Relaxed structures from a DFT study of atomic H adsorbed on Ni-terminated δ-Ni2Si(100) (axes b < a < c) precovered with 22.9 Ni per nm²

They can include metastable forms and reference structures, such as a clean host or a free molecule. Learned potentials proposed many of the starting structures, and made any amorphous part.

A slab (HNi72Si24, net moment 10.3 μB), relaxed in rev-vdW-DF2 with the first 32 atoms held:
97
Lattice="10.2355 0 0 -0.551 10.2207 0 0 0 22.5" pbc="T T F"
Ni 0.311 1.679 6
Ni 7.85 4.234 6
Ni 5.154 6.789 6
Ni 2.457 9.344 6
Ni 4.737 0.949 6.646
Ni 2.041 3.504 6.646
Ni 9.58 6.059 6.646
Ni 6.883 8.614 6.646
Si 9.008 0.055 6.872
Si 6.311 2.61 6.872
Si 3.615 5.165 6.872
Si 0.918 7.72 6.872
Si 2.542 1.332 7.232
Si -0.155 3.887 7.232
Si 7.384 6.443 7.232
Si 4.687 8.998 7.232
Ni 8.507 2.226 7.459
Ni 5.81 4.782 7.459
Ni 3.114 7.337 7.459
Ni 0.417 9.892 7.459
Ni 6.777 0.401 8.104
Ni 4.081 2.956 8.104
Ni 1.384 5.511 8.104
Ni 8.923 8.067 8.104
Ni 0.762 2.154 8.508
Ni 8.3 4.709 8.508
Ni 5.604 7.264 8.508
Ni 2.907 9.819 8.508
Ni 9.268 0.329 9.154
Ni 6.571 2.884 9.154
Ni 3.874 5.439 9.154
Ni 1.178 7.994 9.154
Si 4.982 1.204 9.358
Si 2.284 3.761 9.357
Si 9.822 6.316 9.359
Si 7.126 8.873 9.371
Si 8.765 2.499 9.742
Si 6.07 5.055 9.741
Si 3.372 7.611 9.743
Si 0.675 10.164 9.741
Ni 2.789 1.592 10.02
Ni 0.092 4.147 10.021
Ni 7.631 6.706 10.023
Ni 4.934 9.258 10.026
Ni 7.224 0.87 10.547
Ni 4.527 3.424 10.543
Ni 1.827 5.981 10.543
Ni 9.365 8.537 10.552
Ni 0.338 1.702 10.981
Ni 7.877 4.265 10.979
Ni 5.183 6.819 10.976
Ni 2.483 9.378 10.981
Ni 4.728 0.938 11.639
Ni 2.029 3.489 11.637
Ni 9.569 6.047 11.64
Ni 6.862 8.603 11.661
Si 9.006 0.053 11.877
Si 6.314 2.613 11.868
Si 3.617 5.168 11.859
Si 0.917 7.72 11.864
Ni 8.541 2.26 12.333
Ni 5.842 4.818 12.336
Ni 3.148 7.372 12.33
Ni 0.448 9.92 12.341
Si 2.596 1.385 12.445
Si -0.099 3.943 12.445
Si 7.437 6.497 12.442
Si 4.74 9.062 12.46
Ni 6.882 0.512 12.965
Ni 4.177 3.071 12.951
Ni 1.488 5.615 12.953
Ni 9.003 8.174 12.972
Ni 0.587 1.964 13.492
Ni 8.126 4.518 13.49
Ni 5.43 7.084 13.491
Ni 2.732 9.627 13.5
Ni 9.202 0.251 14.127
Ni 6.495 2.818 14.119
Ni 3.804 5.365 14.113
Ni 1.108 7.913 14.113
Ni 4.888 1.138 14.247
Ni 2.203 3.676 14.278
Ni 9.751 6.223 14.271
Ni 7.051 8.788 14.341
Ni 7.568 6.608 14.746
Ni 2.705 1.51 14.759
Ni 8.691 2.421 14.788
Ni 0.013 4.059 14.756
Ni 5.998 4.988 14.798
Ni 3.296 7.529 14.793
Ni 4.814 9.195 14.794
Ni 0.611 10.084 14.801
Ni 7.053 0.752 15.3
Ni 4.375 3.276 15.275
Ni 1.682 5.82 15.278
Ni 9.255 8.359 15.292
H 6.225 9.33 15.71

A slab (HNi72Si24, net moment 10.7 μB), relaxed in rev-vdW-DF2 with the first 32 atoms held:
97
Lattice="10.2355 0 0 -0.551 10.2207 0 0 0 22.5" pbc="T T F"
Ni 0.311 1.679 6
Ni 7.85 4.234 6
Ni 5.154 6.789 6
Ni 2.457 9.344 6
Ni 4.737 0.949 6.646
Ni 2.041 3.504 6.646
Ni 9.58 6.059 6.646
Ni 6.883 8.614 6.646
Si 9.008 0.055 6.872
Si 6.311 2.61 6.872
Si 3.615 5.165 6.872
Si 0.918 7.72 6.872
Si 2.542 1.332 7.232
Si -0.155 3.887 7.232
Si 7.384 6.443 7.232
Si 4.687 8.998 7.232
Ni 8.507 2.226 7.459
Ni 5.81 4.782 7.459
Ni 3.114 7.337 7.459
Ni 0.417 9.892 7.459
Ni 6.777 0.401 8.104
Ni 4.081 2.956 8.104
Ni 1.384 5.511 8.104
Ni 8.923 8.067 8.104
Ni 0.762 2.154 8.508
Ni 8.3 4.709 8.508
Ni 5.604 7.264 8.508
Ni 2.907 9.819 8.508
Ni 9.268 0.329 9.154
Ni 6.571 2.884 9.154
Ni 3.874 5.439 9.154
Ni 1.178 7.994 9.154
Si 4.98 1.206 9.357
Si 2.284 3.761 9.36
Si 9.823 6.315 9.356
Si 7.127 8.871 9.363
Si 8.765 2.498 9.742
Si 6.068 5.054 9.743
Si 3.372 7.609 9.742
Si 0.674 10.164 9.742
Ni 2.787 1.593 10.02
Ni 0.093 4.147 10.02
Ni 7.631 6.703 10.02
Ni 4.934 9.259 10.02
Ni 7.221 0.867 10.547
Ni 4.522 3.426 10.547
Ni 1.829 5.978 10.546
Ni 9.364 8.535 10.547
Ni 0.339 1.709 10.977
Ni 7.882 4.265 10.977
Ni 5.184 6.822 10.984
Ni 2.486 9.377 10.977
Ni 4.725 0.942 11.637
Ni 2.029 3.492 11.643
Ni 9.574 6.046 11.636
Ni 6.87 8.601 11.648
Si 9.007 0.054 11.874
Si 6.313 2.612 11.864
Si 3.617 5.168 11.876
Si 0.92 7.722 11.863
Ni 8.538 2.258 12.325
Ni 5.842 4.815 12.32
Ni 3.145 7.37 12.32
Ni 0.447 9.925 12.325
Si 2.594 1.387 12.444
Si -0.103 3.942 12.445
Si 7.442 6.492 12.438
Si 4.734 9.058 12.438
Ni 6.876 0.504 12.961
Ni 4.178 3.063 12.961
Ni 1.486 5.615 12.961
Ni 9.021 8.17 12.961
Ni 0.577 1.959 13.492
Ni 8.113 4.511 13.493
Ni 5.411 7.06 13.504
Ni 2.72 9.622 13.493
Ni 9.189 0.244 14.129
Ni 6.486 2.791 14.12
Ni 3.783 5.342 14.138
Ni 1.09 7.905 14.119
Ni 4.886 1.107 14.27
Ni 2.188 3.661 14.286
Ni 9.73 6.215 14.268
Ni 7.053 8.793 14.306
Ni 7.542 6.599 14.75
Ni 4.836 9.163 14.75
Ni 2.701 1.496 14.754
Ni 8.684 2.416 14.79
Ni -0.001 4.054 14.755
Ni 5.988 4.944 14.79
Ni 3.266 7.522 14.789
Ni 0.598 10.079 14.79
H 5.983 7.681 15.023
Ni 7.059 0.73 15.283
Ni 4.364 3.247 15.283
Ni 1.658 5.81 15.282
Ni 9.238 8.364 15.284

A slab (HNi72Si24, net moment 10.1 μB), relaxed in rev-vdW-DF2 with the first 32 atoms held:
97
Lattice="10.2355 0 0 -0.551 10.2207 0 0 0 22.5" pbc="T T F"
Ni 0.311 1.679 6
Ni 7.85 4.234 6
Ni 5.154 6.789 6
Ni 2.457 9.344 6
Ni 4.737 0.949 6.646
Ni 2.041 3.504 6.646
Ni 9.58 6.059 6.646
Ni 6.883 8.614 6.646
Si 9.008 0.055 6.872
Si 6.311 2.61 6.872
Si 3.615 5.165 6.872
Si 0.918 7.72 6.872
Si 2.542 1.332 7.232
Si -0.155 3.887 7.232
Si 7.384 6.443 7.232
Si 4.687 8.998 7.232
Ni 8.507 2.226 7.459
Ni 5.81 4.782 7.459
Ni 3.114 7.337 7.459
Ni 0.417 9.892 7.459
Ni 6.777 0.401 8.104
Ni 4.081 2.956 8.104
Ni 1.384 5.511 8.104
Ni 8.923 8.067 8.104
Ni 0.762 2.154 8.508
Ni 8.3 4.709 8.508
Ni 5.604 7.264 8.508
Ni 2.907 9.819 8.508
Ni 9.268 0.329 9.154
Ni 6.571 2.884 9.154
Ni 3.874 5.439 9.154
Ni 1.178 7.994 9.154
Si 4.981 1.206 9.358
Si 2.285 3.761 9.358
Si 9.823 6.315 9.356
Si 7.126 8.871 9.356
Si 8.765 2.499 9.742
Si 6.068 5.054 9.741
Si 3.372 7.61 9.742
Si 0.676 10.166 9.739
Ni 2.79 1.594 10.022
Ni 0.092 4.147 10.023
Ni 7.631 6.703 10.019
Ni 4.933 9.258 10.023
Ni 7.222 0.87 10.546
Ni 4.526 3.427 10.549
Ni 1.828 5.981 10.546
Ni 9.369 8.537 10.541
Ni 0.341 1.704 10.982
Ni 7.874 4.261 10.982
Ni 5.18 6.814 10.982
Ni 2.48 9.375 10.982
Ni 4.729 0.936 11.64
Ni 2.029 3.496 11.64
Ni 9.569 6.046 11.637
Ni 6.87 8.603 11.637
Si 9.012 0.052 11.862
Si 6.314 2.61 11.873
Si 3.615 5.168 11.873
Si 0.915 7.724 11.863
Ni 8.542 2.257 12.338
Ni 5.837 4.81 12.347
Ni 3.143 7.373 12.337
Si 2.59 1.383 12.435
Si -0.101 3.943 12.445
Si 7.43 6.492 12.431
Si 4.74 9.054 12.446
Ni 0.447 9.923 12.356
Ni 6.882 0.505 12.959
Ni 4.174 3.055 12.96
Ni 1.483 5.622 12.959
Ni 9.011 8.16 12.956
Ni 0.59 1.964 13.497
Ni 8.121 4.519 13.493
Ni 5.424 7.075 13.493
Ni 2.728 9.638 13.496
Ni 9.201 0.241 14.102
Ni 6.498 2.808 14.125
Ni 3.802 5.363 14.125
Ni 1.092 7.925 14.104
Ni 4.904 1.119 14.282
Ni 2.202 3.68 14.282
Ni 9.742 6.224 14.275
Ni 7.039 8.786 14.275
Ni 2.711 1.511 14.741
Ni 7.555 6.623 14.735
Ni 8.695 2.415 14.794
Ni 0.01 4.059 14.752
Ni 5.998 4.98 14.805
Ni 3.291 7.534 14.793
Ni 4.849 9.171 14.752
Ni 0.604 10.091 14.868
Ni 7.075 0.71 15.281
Ni 4.373 3.265 15.281
Ni 1.676 5.826 15.281
Ni 9.207 8.367 15.312
H -0.039 9.379 16.134

A slab (HNi72Si24, net moment 10.3 μB), relaxed in rev-vdW-DF2 with the first 32 atoms held:
97
Lattice="10.2355 0 0 -0.551 10.2207 0 0 0 22.5" pbc="T T F"
Ni 0.311 1.679 6
Ni 7.85 4.234 6
Ni 5.154 6.789 6
Ni 2.457 9.344 6
Ni 4.737 0.949 6.646
Ni 2.041 3.504 6.646
Ni 9.58 6.059 6.646
Ni 6.883 8.614 6.646
Si 9.008 0.055 6.872
Si 6.311 2.61 6.872
Si 3.615 5.165 6.872
Si 0.918 7.72 6.872
Si 2.542 1.332 7.232
Si -0.155 3.887 7.232
Si 7.384 6.443 7.232
Si 4.687 8.998 7.232
Ni 8.507 2.226 7.459
Ni 5.81 4.782 7.459
Ni 3.114 7.337 7.459
Ni 0.417 9.892 7.459
Ni 6.777 0.401 8.104
Ni 4.081 2.956 8.104
Ni 1.384 5.511 8.104
Ni 8.923 8.067 8.104
Ni 0.762 2.154 8.508
Ni 8.3 4.709 8.508
Ni 5.604 7.264 8.508
Ni 2.907 9.819 8.508
Ni 9.268 0.329 9.154
Ni 6.571 2.884 9.154
Ni 3.874 5.439 9.154
Ni 1.178 7.994 9.154
Si 4.981 1.206 9.359
Si 2.286 3.762 9.357
Si 9.823 6.317 9.358
Si 7.125 8.871 9.358
Si 8.765 2.499 9.741
Si 6.068 5.053 9.742
Si 3.371 7.608 9.744
Si 0.674 10.166 9.741
Ni 2.789 1.595 10.02
Ni 0.093 4.149 10.017
Ni 7.63 6.702 10.022
Ni 4.933 9.257 10.024
Ni 7.222 0.869 10.546
Ni 4.519 3.435 10.549
Ni 1.835 5.973 10.548
Ni 9.366 8.536 10.544
Ni 0.336 1.71 10.982
Ni 7.877 4.26 10.982
Ni 5.177 6.81 10.98
Ni 2.483 9.379 10.977
Ni 4.723 0.939 11.64
Ni 2.034 3.496 11.638
Ni 9.568 6.046 11.638
Ni 6.87 8.598 11.639
Si 9.008 0.054 11.869
Si 6.311 2.61 11.861
Si 3.616 5.169 11.914
Si 0.919 7.72 11.854
Ni 8.533 2.254 12.343
Ni 5.845 4.812 12.344
Ni 3.14 7.372 12.326
Ni 0.449 9.925 12.334
Si 2.593 1.393 12.444
Si -0.105 3.935 12.428
Si 7.438 6.496 12.447
Si 4.735 9.047 12.444
Ni 6.874 0.496 12.955
Ni 4.184 3.066 12.964
Ni 1.475 5.612 12.961
Ni 9.021 8.171 12.955
Ni 0.58 1.96 13.495
Ni 8.126 4.516 13.493
Ni 5.427 7.07 13.489
Ni 2.727 9.625 13.493
Ni 9.19 0.249 14.123
Ni 6.505 2.793 14.114
Ni 1.089 7.913 14.102
Ni 3.809 5.349 14.185
Ni 4.899 1.112 14.272
Ni 2.203 3.654 14.27
Ni 9.729 6.23 14.272
Ni 7.044 8.779 14.281
Ni 0.014 4.063 14.733
Ni 4.856 9.175 14.746
Ni 2.709 1.492 14.756
Ni 8.697 2.421 14.807
Ni 6.015 4.953 14.808
Ni 7.543 6.613 14.756
Ni 3.288 7.559 14.809
Ni 0.598 10.081 14.798
Ni 7.072 0.708 15.279
Ni 4.392 3.231 15.292
Ni 1.641 5.812 15.297
Ni 9.214 8.373 15.28
H 3.254 6.163 15.672

A slab (HNi72Si24, net moment 10.2 μB), relaxed in rev-vdW-DF2 with the first 32 atoms held:
97
Lattice="10.2355 0 0 -0.551 10.2207 0 0 0 22.5" pbc="T T F"
Ni 0.311 1.679 6
Ni 7.85 4.234 6
Ni 5.154 6.789 6
Ni 2.457 9.344 6
Ni 4.737 0.949 6.646
Ni 2.041 3.504 6.646
Ni 9.58 6.059 6.646
Ni 6.883 8.614 6.646
Si 9.008 0.055 6.872
Si 6.311 2.61 6.872
Si 3.615 5.165 6.872
Si 0.918 7.72 6.872
Si 2.542 1.332 7.232
Si -0.155 3.887 7.232
Si 7.384 6.443 7.232
Si 4.687 8.998 7.232
Ni 8.507 2.226 7.459
Ni 5.81 4.782 7.459
Ni 3.114 7.337 7.459
Ni 0.417 9.892 7.459
Ni 6.777 0.401 8.104
Ni 4.081 2.956 8.104
Ni 1.384 5.511 8.104
Ni 8.923 8.067 8.104
Ni 0.762 2.154 8.508
Ni 8.3 4.709 8.508
Ni 5.604 7.264 8.508
Ni 2.907 9.819 8.508
Ni 9.268 0.329 9.154
Ni 6.571 2.884 9.154
Ni 3.874 5.439 9.154
Ni 1.178 7.994 9.154
Si 4.981 1.206 9.358
Si 2.285 3.761 9.358
Si 9.823 6.315 9.356
Si 7.126 8.871 9.356
Si 8.765 2.499 9.742
Si 6.067 5.052 9.741
Si 3.372 7.61 9.742
Si 0.677 10.167 9.737
Ni 2.789 1.593 10.021
Ni 0.092 4.148 10.02
Ni 7.629 6.701 10.017
Ni 4.934 9.258 10.02
Ni 7.222 0.873 10.547
Ni 1.831 5.981 10.547
Ni 9.366 8.534 10.54
Ni 4.526 3.426 10.554
Ni 0.338 1.705 10.985
Ni 7.873 4.261 10.982
Ni 5.179 6.813 10.982
Ni 2.482 9.373 10.985
Ni 4.727 0.937 11.638
Ni 2.03 3.493 11.638
Ni 9.567 6.048 11.637
Ni 6.872 8.601 11.637
Si 9.01 0.054 11.86
Si 6.312 2.609 11.875
Si 3.614 5.166 11.875
Si 0.917 7.722 11.861
Ni 8.54 2.256 12.343
Ni 3.142 7.372 12.343
Ni 0.449 9.926 12.338
Si 2.591 1.384 12.439
Si -0.103 3.94 12.434
Ni 5.835 4.808 12.35
Si 7.433 6.495 12.434
Si 4.737 9.052 12.434
Ni 6.877 0.502 12.958
Ni 4.164 3.044 12.967
Ni 1.48 5.617 12.958
Ni 9.024 8.173 12.953
Ni 0.601 1.974 13.501
Ni 8.131 4.53 13.491
Ni 5.434 7.085 13.491
Ni 2.736 9.649 13.501
Ni 9.203 0.258 14.106
Ni 6.51 2.818 14.126
Ni 3.813 5.375 14.126
Ni 1.11 7.927 14.107
Ni 4.92 1.131 14.282
Ni 2.213 3.696 14.282
Ni 9.75 6.244 14.286
Ni 7.059 8.794 14.286
Ni 0.021 4.079 14.738
Ni 7.561 6.629 14.745
Ni 4.869 9.183 14.738
Ni 2.748 1.55 14.802
Ni 8.707 2.433 14.796
Ni 6.012 4.994 14.804
Ni 3.309 7.547 14.796
Ni 0.614 10.101 14.821
Ni 7.089 0.721 15.278
Ni 4.401 3.295 15.286
Ni 1.687 5.839 15.278
Ni 9.229 8.39 15.272
H 1.951 0.698 15.922
